Computed values

compound	symmetry	case	method	result
Ca$_{2}$LaCP	P4mm	at 6 GPa	DFT-PBEsol	near-Fermi-level density of states (DOS, window half-width ≈ 0.2 eV) 0.349 states/eV per atom
ZrSiC2	R3m	+0.8% uniaxial strain along [0001]	HSE06@PBE	calculated minimum direct band gap 1.803 eV
FePtNi	P3m1	+1% biaxial strain in the (0001) plane	EAM (force field)	strain-induced change in total energy 2.372 meV/atom; avg. in-plane stress (+ = tension) 3.083 GPa
MoSSe	P-6m2	+2% biaxial strain in the (0001) plane	DFT (LDA)	V/N 18.6 Å^3/atom